First-principles data

FeB-type hafnium monosilicide, (010) facet, t_film = 7.5 Å / MS2 / DOS near EF (about ±0.2 eV): 0.449 states/eV per atom
nickel monosilicide (NiSi) (Pmmn), (010) facet, t_film = 6.5 Å / LDA / DOS near EF (about ±0.2 eV): 0.347 states/eV per atom
NaS4ScY2 (C2/m), (010) facet, t_film = 7.7 Å / GGA-PBE / DOS near EF (about ±0.2 eV): 0.456 states/eV per atom
Cu5Pt (Cmmm), (010) facet, t_film = 10.8 Å / GGA-PBEsol (remark: doubtful: the k-mesh, or the interpolation on it, may be too coarse) / DOS near EF (about ±0.2 eV): 0.365 states/eV per atom
PdRu3 (Pm-3m), (111) facet, t_film = 17.5 Å / GGA-PBE / DOS near EF (about ±0.2 eV): 1.242 states/eV per atom
ordered Ta0.5Nb0.5N (Imm2), (100) facet, t_film = 5.9 Å / GGA-PBE / DOS near EF (about ±0.2 eV): 0.643 states/eV per atom
full-Heusler Co2SnV, (110) facet, t_film = 8.4 Å / GGA-PBEsol / DOS near EF (about ±0.2 eV): 0.887 states/eV per atom / spin polarization near the Fermi level: 3.40 % / highest spin magnetic moment among all atomic sites: 0.850 Bohr magnetons
TiNbN2 (P-6m2) / GGA-PBEsol / DOS near EF (about ±0.2 eV): 0.607 states/eV per atom / Fermi-surface average of vF: 2.456 10⁵ m/s / G_Hill: 188.3 GPa / Young's modulus (Voigt–Reuss–Hill average): 468.1 GPa / elastic stiffness constant C11: 557.5 GPa / elastic stiffness constant C12: 187.2 GPa
Cu3Ni (Pmmm), (110) facet, t_film = 4.1 Å / GGA-PBE (remark: doubtful) / DOS near EF (about ±0.2 eV): 0.736 states/eV per atom
2H-niobium(IV) sulfide, freestanding sheet, 2L / rSCAN / DOS near EF (about ±0.2 eV): 0.842 states/eV per atom
γ-CuTi (P4/nmm), (100) facet, t_film = 6.3 Å / LDA / DOS near EF (about ±0.2 eV): 1.011 states/eV per atom
Co5Fe2 (C2/m), (100) facet, t_film = 7.9 Å / LDA / DOS near EF (about ±0.2 eV): 1.325 states/eV per atom / spin polarization near the Fermi level: -71.27 % / highest spin magnetic moment among all atomic sites: 2.951 Bohr magnetons
bcc Fe (Im-3m), (001) surface, 11.2 Å film / GGA-PBEsol / DOS near EF (about ±0.2 eV): 1.287 states/eV per atom / spin polarization near the Fermi level: -8.41 % / highest spin magnetic moment among all atomic sites: 2.879 Bohr magnetons
C5W6 (C2/m), (010) facet, t_film = 9.1 Å / GGA-PBE / DOS near EF (about ±0.2 eV): 0.473 states/eV per atom
Cu3Ti-type Cu3Sn / LDA / DOS near EF (about ±0.2 eV): 0.265 states/eV per atom
BiSe4Ta (Cm) / PBE+D3(BJ) / DOS near EF (about ±0.2 eV): 0.346 states/eV per atom
alpha-titanous chloride, freestanding sheet, 2L / optB88-vdW / DOS near EF (about ±0.2 eV): 0.720 states/eV per atom / spin polarization near the Fermi level: 99.99 % / highest spin magnetic moment among all atomic sites: 0.928 Bohr magnetons
Ag2CuSn (P21/m), (010) surface, 9.1 Å film / LDA / DOS near EF (about ±0.2 eV): 0.255 states/eV per atom
CoNi2Si6 (P-3m1), (10-10) surface, 6.6 Å film / LDA (remark: doubtful) / DOS near EF (about ±0.2 eV): 0.531 states/eV per atom
WC-type tungsten mononitride / SCAN / DOS near EF (about ±0.2 eV): 0.513 states/eV per atom / Fermi-surface average of vF: 7.099 10⁵ m/s
iron monoselenide (FeSe) (P4/nmm) / GGA-PBE (remark: doubtful) / DOS near EF (about ±0.2 eV): 0.755 states/eV per atom / Fermi-surface average of vF: 2.499 10⁵ m/s
CrMnAs2, (010) film, about 12 Å thick (on the ordered crystal's own axes), with Mo for the outermost Cr / r²SCAN / DOS near EF (about ±0.2 eV): 0.597 states/eV per atom / spin polarization near the Fermi level: -17.61 % / highest spin magnetic moment among all atomic sites: 2.678 Bohr magnetons
MoTaW (I4mm), (100) facet, t_film = 7.9 Å / GGA-PBE / DOS near EF (about ±0.2 eV): 1.081 states/eV per atom
Fe2Ni (I4/mmm), (110) facet, t_film = 5.2 Å / GGA-PBEsol / DOS near EF (about ±0.2 eV): 1.080 states/eV per atom / spin polarization near the Fermi level: -66.58 % / highest spin magnetic moment among all atomic sites: 2.844 Bohr magnetons